DFT results

OFR2 predicts that tetragonal Na2ScRuO6 [P4/mmm] (P4/mmm ordering, 33% unlike pairs) has a total magnetic moment per atom of 0.05 Bohr magnetons per atom.